According to GGA-PBE, MnB4 in Pnnm (no spin) has an average DOS within approximately ±0.4 eV of the Fermi level of 0.337 states/eV per atom and an E − E_FM (FM-initialized reference) of 40.26 meV per Mn atom.